Computed values

Q: What does DFT (PBEsol) give for RhTiV [P2/c] (+3% equibiaxial strain in (001), other strain components zero)?
A: The density of states within about 0.4 eV of the Fermi energy is 1.111 states/eV per atom, the strain energy per atom is 31.45 meV per atom and the mean in-plane normal stress in the tension-positive convention is 11.07 GPa.

Task: estimate the MS1 result for Ag12BiIn3 [Im-3m] (under uniaxial strain of -2.4% in the [001] direction) (remark: doubtful: the k-mesh, or the interpolation on it, may be too coarse).
Answer: density of states within about 0.4 eV of the Fermi energy 0.298 states/eV per atom

Task: estimate the optPBE-vdW result for As2IrMnSr [F222] (under uniaxial strain of -0.8% in the [001] direction).
Answer: density of states within about 0.4 eV of the Fermi energy 0.541 states/eV per atom, maximum spin magnetic moment on a single atom 2.682 μB, strain energy per atom 0.222 meV per atom and stress along the uniaxial loading direction (positive for tension) -0.320 GPa

Task: estimate the DFT-LDA result for Ge2Ni2Np [P4/mmm] (under uniaxial strain of +1% in the [001] direction).
Answer: density of states within about 0.4 eV of the Fermi energy 1.892 states/eV per atom and maximum spin magnetic moment on a single atom 3.394 μB

Task: estimate the LDA (VWN) result for Al6Co3Ni2Rh [I4/mmm].
Answer: density of states within about 0.4 eV of the Fermi energy 0.548 states/eV per atom and maximum spin magnetic moment on a single atom 0.000 μB

Q: What does HSE06+D3(BJ) give for ordered Hf0.75Zr0.25Se0.75Te1.25 [P3m1] (under 1 GPa pressure)?
A: The density of states within about 0.4 eV of the Fermi energy is 0.162 states/eV per atom.

Task: estimate the DFT (r2SCAN) result for Cu4O3 [I41/amd] (remark: doubtful: the average over energy may be far from the value at the Fermi level itself, and can even change the other way).
Answer: density of states within about 0.4 eV of the Fermi energy 0.173 states/eV per atom and degree of spin polarisation around EF -7.75 %

Task: estimate the DFT (PBEsol) result for ordered Ba0.5Sr0.5NiRh2In4 [P2/m].
Answer: density of states within about 0.4 eV of the Fermi energy 0.548 states/eV per atom, arithmetic mean of the Voigt and Reuss shear moduli 28.15 GPa, Hill-averaged Young's modulus 74.70 GPa, Poisson's ratio (Voigt–Reuss–Hill average) 0.327, longitudinal wave velocity of the polycrystalline aggregate 3.653 km s⁻¹ and transverse wave speed cT in a polycrystalline solid 1.852 km s⁻¹

Task: estimate the DFT (r2SCAN) result for CuTi2 [Fd-3m].
Answer: density of states within about 0.4 eV of the Fermi energy 0.797 states/eV per atom, degree of spin polarisation around EF 6.92 % and maximum spin magnetic moment on a single atom 0.702 μB

Q: What does r2SCAN+rVV10 give for TiMo3S2Te6 [P3m1]?
A: The density of states within about 0.4 eV of the Fermi energy is 0.263 states/eV per atom.

Task: estimate the mBEEF result for AgAuIn4Pd6 [P3m1].
Answer: density of states within about 0.4 eV of the Fermi energy 0.341 states/eV per atom

Q: What does HSEsol give for C2Cr3Ga [P63/mmc] (uniaxial ε_[11-20] = +1%, ε⊥ = 0)?
A: The density of states within about 0.4 eV of the Fermi energy is 0.291 states/eV per atom, the degree of spin polarisation around EF is 28.00 % and the maximum spin magnetic moment on a single atom is 2.156 μB.

Task: estimate the DFT (PBEsol) result for Ti4Ir2Co4NiPtAl4 [I-42m].
Answer: density of states within about 0.4 eV of the Fermi energy 0.649 states/eV per atom, degree of spin polarisation around EF 12.08 % and maximum spin magnetic moment on a single atom 0.844 μB

Task: estimate the DFT (PBEsol) result for GeSi12C [R3m] (+1.5% biaxial strain in the (0001) plane).
Answer: density of states within about 0.4 eV of the Fermi energy 0.071 states/eV per atom, strain energy per atom 5.327 meV per atom and mean in-plane normal stress in the tension-positive convention 3.001 GPa

Task: estimate the DFT-LDA result for HfCo4Ge6 [I-42m] (+1% uniaxial strain along [110]).
Answer: density of states within about 0.4 eV of the Fermi energy 0.521 states/eV per atom

Task: estimate the hybrid DFT (HSE06) result for MoP2V [P-3m1].
Answer: density of states within about 0.4 eV of the Fermi energy 0.403 states/eV per atom

Task: estimate the DFT (r2SCAN) result for Mo2PdPt7W2 [Pmm2] (biaxial ε∥ = +1.5%, (001) plane).
Answer: density of states within about 0.4 eV of the Fermi energy 0.554 states/eV per atom, strain energy per atom 11.91 meV per atom and mean in-plane normal stress in the tension-positive convention 8.242 GPa

Task: estimate the DFT (r2SCAN) result for CrZn12 [Im-3] (remark: not the ground state).
Answer: density of states within about 0.4 eV of the Fermi energy 0.341 states/eV per atom, degree of spin polarisation around EF 3.04 % and maximum spin magnetic moment on a single atom 3.393 μB

Q: What does DFT (r2SCAN) give for VMo2NbO8 [P2/m] (+0.5% biaxial strain in the (100) plane)?
A: The density of states within about 0.4 eV of the Fermi energy is 0.584 states/eV per atom, the strain energy per atom is 0.414 meV per atom and the mean in-plane normal stress in the tension-positive convention is 1.411 GPa.

Q: What does OFR2 give for AgF6LiNa [P-31c] (remark: doubtful: the average over energy may be far from the value at the Fermi level itself, and can even change the other way)?
A: The density of states within about 0.4 eV of the Fermi energy is 0.611 states/eV per atom.

Task: estimate the DFT (PBEsol) result for Fe2O9RuSr3 [P-3m1] (biaxial ε∥ = +0.5%, (11-20) plane).
Answer: density of states within about 0.4 eV of the Fermi energy 0.393 states/eV per atom, degree of spin polarisation around EF 24.78 %, maximum spin magnetic moment on a single atom 2.796 μB, strain energy per atom 0.485 meV per atom and mean in-plane normal stress in the tension-positive convention 1.563 GPa

Task: estimate the LAK result for Sr4Mg4Ga3Sn [Pm].
Answer: density of states within about 0.4 eV of the Fermi energy 0.551 states/eV per atom

Task: estimate the DFT (r2SCAN) result for NbO4W [I41md].
Answer: density of states within about 0.4 eV of the Fermi energy 0.320 states/eV per atom

Task: estimate the BEEF-vdW result for LaO4W [I41/a] (remark: doubtful: a missing or small moment may come from starting with too little spin, or none).
Answer: density of states within about 0.4 eV of the Fermi energy 0.542 states/eV per atom

Task: estimate the DFT (PBEsol) result for MnMoNb2Ta8 [I4/mmm].
Answer: density of states within about 0.4 eV of the Fermi energy 1.044 states/eV per atom

Task: estimate the DFT (PBEsol) result for MoNiSi7W3 [Pmm2].
Answer: density of states within about 0.4 eV of the Fermi energy 0.537 states/eV per atom

Q: What does SCAN give for Pd3Te8 [R-3] (under 8 GPa pressure)?
A: The density of states within about 0.4 eV of the Fermi energy is 0.453 states/eV per atom.

Task: estimate the rev-vdW-DF2 result for Pt3S3Se7Ti2 [P3m1] (sheared by +1.8% between the [11-20] and [1-100] axes).
Answer: density of states within about 0.4 eV of the Fermi energy 0.321 states/eV per atom, strain energy per atom 1.021 meV per atom and shear stress τ 0.874 GPa

Q: What does DFT (PBEsol) give for AsC5Nb6 [P-31m]?
A: The density of states within about 0.4 eV of the Fermi energy is 0.472 states/eV per atom.

Task: estimate the DFT (r2SCAN) result for CrO4Pd [Cmmm] (↑↑ spin arrangement).
Answer: density of states within about 0.4 eV of the Fermi energy 0.344 states/eV per atom, degree of spin polarisation around EF 83.48 % and maximum spin magnetic moment on a single atom 2.135 μB

Q: What does DFT-LDA give for MnCu14Sn [P4/mmm]?
A: The density of states within about 0.4 eV of the Fermi energy is 0.372 states/eV per atom, the degree of spin polarisation around EF is -19.34 % and the maximum spin magnetic moment on a single atom is 3.771 μB.

Task: estimate the DFT (PBEsol) result for B2CaLaNi6Pt2 [P6/mmm] (+2% equibiaxial strain in (0001), other strain components zero).
Answer: density of states within about 0.4 eV of the Fermi energy 0.488 states/eV per atom, strain energy per atom 12.12 meV per atom and mean in-plane normal stress in the tension-positive convention 7.047 GPa